Calculated properties

At the dielectric-dependent r2SCAN hybrid on r2SCAN geometries level, N substituting for Si at the C-core basal-plane 90° Shockley partial in SiC (P63mc) (4H polytype, Burgers vector 1/3⟨1-100⟩, line along ⟨11-20⟩, glide plane (0001), core structure: glide set, with the double-period reconstruction, one defect per 12.3 Å of line) (remark: the same calculation in r2SCAN missed its lab check in Si) shows an Eb to the dislocation (Eb > 0 attractive), EF at midgap, q_core = 0, q_bulk = +1 of 1.91 eV.